DFT (PBEsol) predicts that Mg2Sn3GeO6 (Cm) (remark: doubtful: the cell and its end members may not have kept one structure) has an energy of mixing ΔE_mix (reference states: MgSn2O3 and MgGe2O3, both in space group C2/m) of -1.494 meV per atom.